When Al migration by the vacancy mechanism in MgO (Fm-3m) (path: the lowest for long-range travel, on Mg's site, paired with a vacancy of Mg, charge -1) is calculated with DFT-PBEsol (remark: a rival form or path lies close; not checked against measurements), the pressure derivative of the migration barrier, dE_m/dP is 6.3 Å^3, the dE_m/dε for in-plane biaxial strain, (001) plane (ε > 0 in tension, min. over orientations) is -101 meV/%, the maximum ∂Em/∂ε_biax over orientations, (001) plane, tensile strain positive is -77 meV/%, the (∂Em/∂ε)_min over orientations, uniaxial stress along [110], tension positive is -102 meV/% and the upper limit over orientations of the slope of hopping barrier versus tensile strain, uniaxial loading along [110] is 7 meV/%. When vacancy-mediated nitrogen diffusion on the carbon sublattice in diamond (C) (path: the lowest for long-range travel, charge 0) is calculated with DFT-PBEsol (remark: the same calculation in r2SCAN missed its lab check), the pressure derivative of the migration barrier, dE_m/dP is -1.9 Å^3, the dE_m/dε for in-plane biaxial strain, (001) plane (ε > 0 in tension, min. over orientations) is 72 meV/%, the maximum ∂Em/∂ε_biax over orientations, (001) plane, tensile strain positive is 112 meV/%, the (∂Em/∂ε)_min over orientations, uniaxial stress along [110], tension positive is -113 meV/% and the upper limit over orientations of the slope of hopping barrier versus tensile strain, uniaxial loading along [110] is 210 meV/%.